{"compound": "(110)-oriented Sc₂RuSn surface", "space_group": "P4/mmm", "system": "6.8 Å film", "method": "HSE03", "remark": "doubtful: it includes the strain energy of another functional's geometry", "surface energy γ [J/m²]": 1.45}
{"compound": "Hf2RuRh", "space_group": "P4/mmm", "system": "(110) surface, 9.1 Å film", "method": "MACE-MPA-0 (machine-learned potential)", "surface energy γ [J/m²]": 1.67}
{"compound": "(010)-oriented AgH₃NBr surface", "space_group": "P2₁/m", "system": "8.9 Å film", "method": "PET-OMat-S (machine-learned potential)", "surface energy γ [J/m²]": 0.07}
{"compound": "(110)-oriented RbKMnF₆ surface", "space_group": "F-43m", "system": "11.8 Å film", "method": "r2SCAN meta-GGA", "surface energy γ [J/m²]": 0.19}
{"compound": "(110)-oriented Mg₅Zn surface", "space_group": "P4/mmm", "system": "4.5 Å film", "method": "PET-OMat-S (machine-learned potential)", "surface energy γ [J/m²]": 0.65}
{"compound": "Ti2TaGe", "space_group": "P4/mmm", "system": "(110) surface, 7.0 Å film", "method": "HSE06 hybrid DFT", "remark": "doubtful: it includes the strain energy of another functional's geometry", "surface energy γ [J/m²]": 2.02}
{"compound": "(11-20)-oriented Ti₃TaIn₂ surface", "space_group": "P-3m1", "system": "9.3 Å film", "method": "MACE-MPA-0 (machine-learned potential)", "surface energy γ [J/m²]": 1.41}
{"compound": "Ba2SrMg", "space_group": "P4/mmm", "system": "(110) surface, 18.3 Å film", "method": "HSE06 hybrid DFT", "remark": "doubtful: it includes the strain energy of another functional's geometry", "surface energy γ [J/m²]": 0.37}